Computed values

We ran r2SCAN+rVV10 with independent particles and G0W0's gap, at 589 nm on CdSnSeBr$_{2}$ (Cmcm, orthorhombic) (gap: G0W0, wavelength: 589, thickness: 500) and found that its refractive index at 589 nm (for photon energies below the direct gap) is 2.54 and its optical birefringence at λ = 589 nm (provided ħω is below the direct bandgap) is 0.091.

We ran r2SCAN with independent particles and HSE06's gap, at 589 nm on SrEu$_{2}$Cl$_{6}$ (P$\bar{3}$m1, trigonal) (gap: HSE06, wavelength: 589, thickness: 500) and found that its refractive index at 589 nm (for photon energies below the direct gap) is 1.73 and its optical birefringence at λ = 589 nm (provided ħω is below the direct bandgap) is 0.002.

We ran r2SCAN+rVV10 with independent particles and HSE06's gap, at 589 nm on BiGaO$_{3}$ (Cm, monoclinic) (gap: HSE06, wavelength: 589, thickness: 500) and found that its refractive index at 589 nm (for photon energies below the direct gap) is 2.31 and its optical birefringence at λ = 589 nm (provided ħω is below the direct bandgap) is 0.154.

We ran PBE with independent particles and HSE06's gap, at 589 nm on Ra$_{3}$Dy$_{4}$O$_{9}$ (R32, rhombohedral) (gap: HSE06, wavelength: 589, thickness: 500) (remark: 4f levels left out) and found that its refractive index at 589 nm (for photon energies below the direct gap) is 2.05 and its optical birefringence at λ = 589 nm (provided ħω is below the direct bandgap) is 0.057.

We ran r2SCAN+U with independent particles and HSE06's gap, at 589 nm on LiVO$_{2}$ (I4$_{1}$/amd, tetragonal) (gap: HSE06, wavelength: 589, thickness: 500) and found that its refractive index at 589 nm (for photon energies below the direct gap) is 2.30 and its optical birefringence at λ = 589 nm (provided ħω is below the direct bandgap) is 0.221.

We ran r2SCAN with independent particles and G0W0's gap, at 589 nm on KGeCl3 (P21/m) (gap: G0W0, wavelength: 589, thickness: 500) and found that its refractive index at 589 nm (for photon energies below the direct gap) is 1.73 and its optical birefringence at λ = 589 nm (provided ħω is below the direct bandgap) is 0.082.

When Ba3Er4O9 (R3) (gap: HSE06, wavelength: 589, thickness: 500) is calculated with PBE with independent particles and HSE06's gap, at 589 nm (remark: 4f levels left out), the refractive index at 589 nm (for photon energies below the direct gap) is 2.01 and the optical birefringence at λ = 589 nm (provided ħω is below the direct bandgap) is 0.026.

We ran r2SCAN+U with independent particles and HSE06's gap, at 589 nm on ZrVF$_{6}$ (Fm$\bar{3}$m, cubic) (gap: HSE06, wavelength: 589, thickness: 500) and found that its refractive index at 589 nm (for photon energies below the direct gap) is 1.58 and its optical birefringence at λ = 589 nm (provided ħω is below the direct bandgap) is 0.004.

When Na$_{2}$Li$_{3}$B$_{5}$O$_{10}$ (P2$_{1}$/c, monoclinic) (gap: HSE06, wavelength: 589, thickness: 500) is calculated with r2SCAN with independent particles and HSE06's gap, at 589 nm, the refractive index at 589 nm (for photon energies below the direct gap) is 1.57 and the optical birefringence at λ = 589 nm (provided ħω is below the direct bandgap) is 0.111.

We ran r2SCAN+U with independent particles and HSE06's gap, at 589 nm on Ni$_{3}$TeO$_{6}$ (R$\bar{3}$, rhombohedral) (gap: HSE06, wavelength: 589, thickness: 500) and found that its refractive index at 589 nm (for photon energies below the direct gap) is 2.07 and its optical birefringence at λ = 589 nm (provided ħω is below the direct bandgap) is 0.093.

When SrPb$_{2}$TeO$_{6}$ (R$\bar{3}$, rhombohedral) (gap: HSE06, wavelength: 589, thickness: 500) is calculated with r2SCAN with independent particles and HSE06's gap, at 589 nm, the refractive index at 589 nm (for photon energies below the direct gap) is 2.19 and the optical birefringence at λ = 589 nm (provided ħω is below the direct bandgap) is 0.043.

We ran r2SCAN with independent particles and HSE06's gap, at 589 nm on BaYCuS$_{3}$ (Cmcm, orthorhombic) (gap: HSE06, wavelength: 589, thickness: 500) and found that its refractive index at 589 nm (for photon energies below the direct gap) is 2.54 and its optical birefringence at λ = 589 nm (provided ħω is below the direct bandgap) is 0.084.

We ran r2SCAN with independent particles and G0W0's gap, at 589 nm on perovskite CsCaH$_{3}$ (Pm$\bar{3}$m, cubic) (gap: G0W0, wavelength: 589, thickness: 500) and found that its refractive index at 589 nm (for photon energies below the direct gap) is 1.69 and its optical birefringence at λ = 589 nm (provided ħω is below the direct bandgap) is 0.000.

We ran r2SCAN+U with independent particles and HSE06's gap, at 589 nm on KMnVO$_{4}$ (P321, trigonal) (gap: HSE06, wavelength: 589, thickness: 500) and found that its refractive index at 589 nm (for photon energies below the direct gap) is 1.93 and its optical birefringence at λ = 589 nm (provided ħω is below the direct bandgap) is 0.027.

We ran PBE with independent particles and HSE06's gap, at 589 nm on HoScS$_{3}$ (R32, rhombohedral) (gap: HSE06, wavelength: 589, thickness: 500) (remark: 4f levels left out) and found that its refractive index at 589 nm (for photon energies below the direct gap) is 2.78 and its optical birefringence at λ = 589 nm (provided ħω is below the direct bandgap) is 0.016.

We ran r2SCAN with independent particles and HSE06's gap, at 589 nm on LiAl(SO$_{4}$)$_{2}$ (P$\bar{4}$, tetragonal) (gap: HSE06, wavelength: 589, thickness: 500) and found that its refractive index at 589 nm (for photon energies below the direct gap) is 1.48 and its optical birefringence at λ = 589 nm (provided ħω is below the direct bandgap) is 0.010.